DFT results

KLa3Te4 in R-3m, (01-18) surface / r²SCAN+rVV10 / surface energy 0.48 J/m^2
orthorhombic BeSe2Zn in Pmn21 / r2SCAN / ΔEf -0.86 eV/atom